amorphous Al2O3 with 7.2×10¹⁴ OH/cm², reaction O-H* + MoCl5 → O-MoCl4* + HCl at a full inhibitor layer of phenylphosphonic acid (bound by PhPO3H2 + OH* → PC6H6O3* + H2O; 3.6 per nm²), less one molecule per cell,, 1.11 nm² supercell by r2SCAN+rVV10 (remark: not checked against measurements; one patch of a glass that a learned potential made; the slab has a lower form) → ΔETS (vs. separated reactants) 0.15 eV, ΔE‡ (from the adsorbed state) 1.28 eV, change in transition-state energy due to the inhibitor (inhibited − uninhibited, most favorable site on each) 1.46 eV, E(adsorbed products) − E(separated reactants) -0.01 eV, ΔE, separated reactants → separated products -0.59 eV
clean Ru(10-10), HfCl4 adsorbed on a full inhibitor layer of (dimethylamino)trimethylsilane (bound by SiMe3(NMe2) → SiC5H14N* + ½ H2; 2.2 per nm²), 0.92 nm² supercell by rev-vdW-DF2//r2SCAN+rVV10 (remark: not checked against measurements; it binds more strongly between the inhibitors; its electronic state is in doubt; r2SCAN+rVV10's magnetism here may be an artefact) → adsorption energy of the intact molecule, negative when bound -0.71 eV
clean Mo(110), reaction MoF6 → MoF4* + F* + F* at a full inhibitor layer of acetic acid (bound by AcOH → C2H3O* + O* + ½ H2; 3.9 per nm²), less one molecule per cell,, 1.54 nm² slab cell, gas phase at 10 Pa by transition-state theory on optB88-vdW//r2SCAN+rVV10 (remark: not checked against measurements; from a constrained structure, not a true saddle; other bonds change too; with estimated vibrations) → log10 of the net turnover frequency in s⁻¹ at 250 °C, neglecting competing reactions 4.2, log10 of the net turnover frequency in s⁻¹ at 400 °C, neglecting competing reactions 1.4, log10 of the net turnover frequency in s⁻¹ at 550 °C, neglecting competing reactions -1.1
clean W(110), reaction [C4H9S]* + Si(OH)(OtBu)3 → OH* + [C4H9S]Si(OtBu)3 (Si(OH)(OtBu)3 = tris(tert-butoxy)(hydroxy)silane) at a full inhibitor layer of butanethiol (bound by BuSH → C4H9S* + ½ H2; 6.1 per nm²), 1.48 nm² slab cell, gas phase at 10 Pa by transition-state theory on r2SCAN+rVV10 (remark: not checked against measurements; a surface atom is drawn up, over an unknown barrier; an inhibitor lifts off the surface, over an unknown barrier; from a constrained structure, not a true saddle; with estimated vibrations) → log10 of the first-order pre-exponential factor for reaction of the adsorbed species in s⁻¹ at 250 °C 11.5, log10[k(250 °C)/s⁻¹] for the adsorbed precursor state reacting -104.6
amorphous SiO2 with 4.1×10¹⁴ OH/cm², reaction O-H* + Ru(EtCp)2 → O-Ru(EtCp)* + EtCpH (Ru(EtCp)2 = bis(ethylcyclopentadienyl)ruthenium) at a full inhibitor layer of benzotriazole (bound by benzotriazole + OH* → C6H4N3* + H2O; 2.1 per nm²), 1.45 nm² slab cell, gas phase at 10 Pa by transition-state theory on r2SCAN+rVV10 (remark: not checked against measurements; one patch of a glass that a learned potential made; the separated products may be too high; the slab has a lower form; with estimated vibrations) → lg(A/s⁻¹), desorption of the gaseous product, T = 250 °C 20.5, log10 k_des (k_des in s⁻¹) for the gaseous product at 250 °C 10.9
a-Si3N4 with 4.3 NH2/nm² and 4.3 NH/nm², reaction N-H* + Ru(tmm)(CO)3 → N-Ru(CO)3(tmm·H)* (Ru(tmm)(CO)3 = tricarbonyl(trimethylenemethane)ruthenium) at a full inhibitor layer of phenol (bound by phenol → C6H5O* + H*; 1.7 per nm²), 1.16 nm² supercell by optB88-vdW//r2SCAN+rVV10 (remark: not checked against measurements; its edge-sharing tetrahedra may be unusually reactive; one patch of a glass that a learned potential made; the slab has a lower form) → E(adsorbed products) − E(separated reactants) 0.05 eV
amorphous HfO2 with 6.7 OH per nm², reaction GaCl3 → GaCl2* + Cl* at a full inhibitor layer of aniline (bound by aniline + OH* → C6H6N* + H2O; 4.2 per nm²), 1.19 nm² cell, gas at 10 Pa by transition-state theory on r2SCAN+rVV10 (remark: not checked against measurements; from a constrained structure, not a true saddle; one patch of a glass that a learned potential made; the constraint may raise the top; the product can fall back, so it assumes a further step that takes 1 s; with estimated vibrations) → log10 of the net turnover frequency in s⁻¹ at 150 °C, neglecting competing reactions -10.3, log10 of the net turnover frequency in s⁻¹ at 250 °C, neglecting competing reactions -10.9, log10 of the net turnover frequency in s⁻¹ at 350 °C, neglecting competing reactions -11.3
bare TiN(100), bis(ethylcyclopentadienyl)ruthenium adsorbed on a full inhibitor layer of acetone (bound by acetone → C3H5O* + ½ H2; 3.4 per nm²), less one molecule per cell,, 1.78 nm² cell, gas at 10 Pa by transition-state theory on rev-vdW-DF2//r2SCAN+rVV10 (remark: not checked against measurements; with estimated vibrations) → log10(θ) at adsorption-desorption equilibrium for the intact molecule, 250 °C, reactions ignored -5.7
clean Cu(111), (1-ethyl-1,4-cyclohexadiene)(ethylbenzene)ruthenium adsorbed, 1.48 nm² supercell by r2SCAN+rVV10 → supercell dipole moment change due to adsorption, positive when the positive end points to the vacuum 0.94 e Å, ΔΦ -1.15 eV, zero-point energy (ZPE) contribution to the adsorption energy -0.06 eV, entropy of adsorption in the harmonic approximation at 250 °C and 1 bar -189 J/(mol K)